Computed values

According to r²SCAN+rVV10 on r²SCAN geometries, Al_i in amorphous GeSe (net charge +3, Fermi energy at midgap, cell average over ground-state sites) (remark: not checked against measurements; a learned potential made the glass) has a solution energy relative to bulk Al of -0.18 eV and an E_sol vs. isolated Al atom of -3.91 eV.
At the PBE0-D3(BJ)/SMD//B3LYP-D4 level, Si–O bond cleavage in Si(OH)2F-OSi(OH)3 (a cluster model of SiO2) by H3PO4 in aqueous solution (explicit solvation by 4 further H2O, 1 mol dm⁻³ etchant, by an associative mechanism) (remark: this method missed its lab check) shows a product-complex free energy at 25 °C, referenced to the free reactants of 21.9 kJ mol⁻¹.
At the r²SCAN ΔSCF on r²SCAN+rVV10 geometries level, a surface Al atom (bonded to H and 3 N; level with the adsorbate-free surface's top heavy atom) beside intact adsorbed SiHCl3 on clean AlN(10-10) (at a coverage of 1.08/nm²) (remark: its lab check passed, but had no case like this; partly dissociated, with a bond stretched by over 18%; at best metastable, as a reacted form is lower) shows an Al 2p3/2 core-level shift with respect to the substrate line of 1.19 eV, an initial-state contribution to the substrate-referenced aluminum 2p3/2 binding-energy shift of 1.13 eV and a final-state contribution to the Al 2p3/2 core-level shift relative to the substrate peak of 0.06 eV.
At the LC-ωPBE-D3(BJ)/SMD//B3LYP-D4 level, aqueous-phase Al–N bond scission by HF + H3O⁺ in the AlN model cluster AlCl2(H2O)-NHAl(OH)2(H2O) (explicit solvation by 3 extra waters, 1 molar etchant in preassociated form, bond from metal to entering group formed first) (remark: this method missed its lab check; the metal has fewer neighbors than in many solids, so may react far more easily than its film; the metal may hold too few waters; ωB97M-V's barriers on metals are below measured ones; forms with a further bridge, which can be much lower, were left out) shows a ΔG‡ at 25 °C (maximum rise in G from the reactants or any prior minimum) of 61.3 kJ mol⁻¹ and a common logarithm of the transition-state theory (TST) rate per bond per second with 1 molar pre-associated etchant at 25 °C of 2.0.
At the r²SCAN molecular dynamics level, the recoil ejection of Br from the surface of pristine Al(111) after an uptake of 3.6 Br atoms nm⁻² (kick along the outward normal to the Br atom, which has 1 Br-Al bond to the surface and is outermost, 0.83 nm² cell at 0 K, one trajectory after a recoil of 3.5 eV, the departing fragment being the kicked atoms with any ligands that hung on them, less any that have broken away) shows a magnetic moment within the departing fragment's atomic spheres at 21.15 fs of 0.00 μB, a magnetic moment within the departing fragment's atomic spheres at 39.6 fs of 0.00 μB, a magnetic moment within the departing fragment's atomic spheres at 66.87 fs of 0.00 μB, a magnetic moment within the departing fragment's atomic spheres at 107.4 fs of 0.00 μB, a magnetic moment within the departing fragment's atomic spheres at 150.17 fs of 0.00 μB and a magnetic moment within the departing fragment's atomic spheres at 193.02 fs of 0.00 μB.
According to r²SCAN, an O vacancy with added N near the interface of SiO2 on Si(001) (model 3) (1.8 Å into the amorphous SiO2 from interface 1) (remark: one site in one model; includes a wider rearrangement of the stack; the defect moves or rebonds away from this site; its depth differs with its charge; not checked against measurements) has an energy of passivation with N2 molecules as the source or sink of atoms (E_F midway between the Si VBM and CBM, negative if exothermic) of -1.80 eV and a NH3 passivation energy E_pass with 3/2 H2 evolved (E_F = E_v + E_g/2 of Si, exothermic if negative) of -0.81 eV.
At the r²SCAN+rVV10 level, planar-constrained hexagonal h-Zn0.67Mg0.33O doped with La on 8.33% of cation sites and charge-balanced by 4.17% cation vacancies (no applied stress, one SQS realization with cell contents Zn26Mg16La4O48) shows an effective number of nearest neighbors of O of 4.3 and a mean bond distance of O to its bonded neighbours of 2.053 Å.
According to rev-vdW-DF2, the reaction Mo(CH2CHCH2)Cp(CO)2* → Mo(cyclo[CCHCHCHCH])(CH2CHCH2)(CO)2* + H* on Mo(321) precovered with 10.8 O per nm² (supercell area of 1.67 nm²) (remark: this method missed its lab check on clean surfaces' barriers; an adsorbed state may be short-lived; it may split as it lands; the barrier may be far too high, as the path may not begin at the reactant's lowest pose) has an activation barrier relative to the adsorbed reactant of 0.89 eV.
According to r²SCAN, the point defect Pt_i in wurtzite beryllium oxide (P63mc) (at the global minimum of its migration energy profile) (remark: a rival form or path lies close; not checked against measurements) has a defect relaxation volume for q = 0 of 25.8 Å3.
At the LAK on r²SCAN geometries level, an O atom (bonded to 2 In and 2 Ga; 2.88 Å from the defect) at an O vacancy holding two H (charge 0; as two H on metals; the missing O was bonded to 2 Ga; nearest metals Ga at 1.7 Å, Ga at 1.9 Å, Ga at 2.6 Å, In at 3.4 Å and In at 3.5 Å) in amorphous indium-gallium oxide (1:2 In:Ga) (remark: such values missed their lab check; a learned potential made the glass; includes a lasting rearrangement of the glass; the sign means little, as η is near 1) shows an oxygen-17 quadrupolar coupling C_Q of -2.47 MHz.
According to r²SCAN, N on O's site near the interface of amorphous SiO2 on amorphous InGaZnO4 (3.0 Å into the amorphous InGaZnO4 from interface 1, at a site bonded to 1 Ga + 1 In + 2 Zn, Fermi level at the VBM of amorphous InGaZnO4, against N2 molecules and O2 molecules) (remark: one site in one model; includes a wider rearrangement of the stack; not converged with the cell's size; not checked against measurements) has a ΔE_f, charge state +2 of 3.00 eV.
According to rev-vdW-DF2, atomic H adsorbed on Ru(0001) precovered with 23.6 B per nm² (1.02 nm² cell) (remark: the layer has a lower arrangement that the search missed; the search may have missed a lower arrangement of the layer) has a net atoms-in-molecules (AIM) charge of the adsorbate of -0.62 e, an adsorption-induced work function change of -0.17 eV and a highest-frequency harmonic mode of the adsorbate of 1806 1/cm.
At the r²SCAN ΔSCF on r²SCAN+rVV10 geometries level, an O atom (bonded to C and Ti, and to Ti of the surface; one of 2 alike) of intact adsorbed Ti(OiPr)4 on bare TiSi2 (001) substrate (C54 phase) (at a coverage of 0.64/nm²) (remark: not checked against measurements; the thin slab distorts; the surface is metastable, as it has a lower form) shows a core-level O 1s binding-energy shift (relative to O bonded to C and Ti in gaseous Ti(OiPr)4, after adding the adsorbate-free surface's work function) of -1.24 eV, an initial-state part of the O 1s shift (relative to O bonded to C and Ti in gaseous Ti(OiPr)4, after adding the adsorbate-free surface's work function) of 0.88 eV and a final-state (screening) part of the O 1s shift (relative to O bonded to C and Ti in gaseous Ti(OiPr)4, after adding the adsorbate-free surface's work function) of -2.12 eV.
At the HSE06 ΔSCF on r²SCAN+rVV10 geometries level, a C atom (in C6H16N2Zr; bonded to 3 H and N; one of 2 alike) of the adsorbed product of the step O-H* + O-Zr(NEtMe)3* → (O)2Zr(NEtMe)2* + HNEtMe (earlier: Zr(NEtMe)4 binds at O-H and loses NEtMe as HNEtMe) on amorphous SiO2 with 4.1 OH per nm² (coverage 0.69 per nm²) (remark: not checked against measurements; one small patch, and a learned potential made the glass; the surface is metastable, as it has a lower form; the product may have lower forms) shows a C 1s chemical shift relative to C bonded to 3 H and N in gaseous tetrakis(ethylmethylamido)zirconium, averaged over 4 such atoms of 0.02 eV.
At the RPBE level, zirconium nitride (Fm-3m) (uniaxial tension along [100] superimposed on a constant hydrostatic pressure of 4 GPa, other stress components relaxed, stress and strain relative to the hydrostatic state) (remark: not checked against measurements; in r2SCAN an instability sets in before the peak) shows an ideal tensile strength (first maximum of the true stress) of 28.5 GPa and a nominal tensile strain at the stress maximum of 12.5 %.
According to r²SCAN+rVV10, the etch step (*Si)2(*SiBr)SiBr + HF(g) → (*Si)2SiBrF + *SiHBr (HF breaking the Si-Si dimer bond) on (2×1) Si(100) with one bromine atom chemisorbed on each atom of the surface dimers (cell area 1.18 nm²) has a Si-F distance at the transition state (a bond that the reaction forms) of 1.81 Å, a Si-H distance at the transition state (a bond that the reaction forms) of 1.84 Å, a scissile F–H bond length in the transition structure of 1.13 Å, a scissile Si–Si bond length in the transition-state geometry of 2.84 Å and a lower bound on the imaginary frequency of the transition state of 1000 1/cm.